Computed values

## SrMgCoF6 in P-31c, (10-11) surface, ending in F over SrF (out of SrF2) and Co, from the bulk band edges
r2SCAN+U results
electron affinity (EA): 2.05 eV

## (10-11) Lu3AlO6 surface in R-3, terminated by a half layer of Lu over O, from the bulk band edges
HSE06 results
electron affinity (EA): -0.08 eV